Calculated properties

| Compound | Space group | System | Method | Result |
|---|---|---|---|---|
| W$_2$B (001) surface | I4/mcm, tetragonal | - | the study of adsorption in HSE06+D4 (starting from r2SCAN's structures) | energy change on oxygen adsorption using the HSE06 hybrid functional with Grimme's D4 dispersion -2.01 eV |
| TiTa$_2$Se$_4$ (20-1) surface | C2/m, monoclinic | - | the study of adsorption in HSE06+D4 (starting from r2SCAN's structures) | energy change on oxygen adsorption using the HSE06 hybrid functional with Grimme's D4 dispersion -0.21 eV |
| ordered W$_{0.25}$Mo$_{0.75}$ (110) surface | Fm-3m, cubic | - | the study of adsorption in HSE06+D4 (starting from r2SCAN's structures) | energy change on oxygen adsorption using the HSE06 hybrid functional with Grimme's D4 dispersion -1.96 eV |
| In$_2$SnTe (110) surface | I-42d, tetragonal | - | the study of adsorption in HSE06+D4 (starting from r2SCAN+rVV10's structures) | energy change on oxygen adsorption using the HSE06 hybrid functional with Grimme's D4 dispersion 0.62 eV; energy change on sulfur adsorption using the HSE06 hybrid functional with Grimme's D4 dispersion -0.36 eV; E$_{ads}$(O) − E$_{ads}$(S) (HSE06+D4) 0.985 eV |
| wurtz-stannite Cu$_2$MgSiS$_4$ (010) surface | - | - | the study of adsorption in HSE06+D4 (starting from r2SCAN's structures) | energy change on oxygen adsorption using the HSE06 hybrid functional with Grimme's D4 dispersion 1.82 eV; energy change on sulfur adsorption using the HSE06 hybrid functional with Grimme's D4 dispersion 1.13 eV; E$_{ads}$(O) − E$_{ads}$(S) (HSE06+D4) 0.684 eV |
| K$_5$(CN$_2$)$_3$ (110) surface | Im-3m, cubic | - | the study of adsorption in HSE06+D4 (starting from r2SCAN's structures) | energy change on oxygen adsorption using the HSE06 hybrid functional with Grimme's D4 dispersion 1.96 eV |
| Al$_5$Sb$_3$Te$_3$ (110) surface | Pmm2, orthorhombic | - | the study of adsorption in HSE06+D4 (starting from r2SCAN+rVV10's structures) | energy change on oxygen adsorption using the HSE06 hybrid functional with Grimme's D4 dispersion -2.43 eV; energy change on sulfur adsorption using the HSE06 hybrid functional with Grimme's D4 dispersion -2.39 eV; E$_{ads}$(O) − E$_{ads}$(S) (HSE06+D4) -0.038 eV |
| Ta$_2$Nb (11-20) surface | P-3m1, trigonal | - | the study of adsorption in HSE06+D4 (starting from r2SCAN's structures) | energy change on oxygen adsorption using the HSE06 hybrid functional with Grimme's D4 dispersion -2.76 eV |
| Zr$_6$CN$_5$ (131) surface | C2/m, monoclinic | - | the study of adsorption in HSE06+D4 (starting from r2SCAN's structures) | energy change on oxygen adsorption using the HSE06 hybrid functional with Grimme's D4 dispersion -0.73 eV |
| Sc$_4$TaN$_5$ (31-2) surface | C2/m, monoclinic | - | the study of adsorption in HSE06+D4 (starting from r2SCAN's structures) | energy change on oxygen adsorption using the HSE06 hybrid functional with Grimme's D4 dispersion -1.133 eV |
| FeB2 | Pnma | (010) surface | the study of adsorption in HSE06+D4 (starting from r2SCAN's structures) | energy change on oxygen adsorption using the HSE06 hybrid functional with Grimme's D4 dispersion -0.88 eV; energy change on sulfur adsorption using the HSE06 hybrid functional with Grimme's D4 dispersion -2.49 eV; E$_{ads}$(O) − E$_{ads}$(S) (HSE06+D4) 1.618 eV |
| Pd3P | Pnma | (110) surface | the study of adsorption in HSE06+D4 (starting from r2SCAN's structures) | energy change on oxygen adsorption using the HSE06 hybrid functional with Grimme's D4 dispersion 0.46 eV |
| SrAl$_2$Te$_2$Se$_2$ (011) surface | Cccm, orthorhombic | - | the study of adsorption in HSE06+D4 (starting from r2SCAN+rVV10's structures) | energy change on oxygen adsorption using the HSE06 hybrid functional with Grimme's D4 dispersion 0.63 eV; energy change on sulfur adsorption using the HSE06 hybrid functional with Grimme's D4 dispersion -0.08 eV; E$_{ads}$(O) − E$_{ads}$(S) (HSE06+D4) 0.705 eV |
| MgBe$_2$Se$_3$ (010) surface | Cc, monoclinic | - | the study of adsorption in HSE06+D4 (starting from r2SCAN+rVV10's structures) | energy change on oxygen adsorption using the HSE06 hybrid functional with Grimme's D4 dispersion 1.20 eV; energy change on sulfur adsorption using the HSE06 hybrid functional with Grimme's D4 dispersion 0.33 eV; E$_{ads}$(O) − E$_{ads}$(S) (HSE06+D4) 0.872 eV |
| W3CoB3 | Cmcm | (130) surface | the study of adsorption in HSE06+D4 (starting from r2SCAN's structures) | energy change on oxygen adsorption using the HSE06 hybrid functional with Grimme's D4 dispersion -1.64 eV |
| Sc$_2$GeP (111) surface | Cmcm, orthorhombic | - | the study of adsorption in HSE06+D4 (starting from r2SCAN's structures) | energy change on oxygen adsorption using the HSE06 hybrid functional with Grimme's D4 dispersion -1.21 eV; energy change on sulfur adsorption using the HSE06 hybrid functional with Grimme's D4 dispersion -2.01 eV; E$_{ads}$(O) − E$_{ads}$(S) (HSE06+D4) 0.803 eV |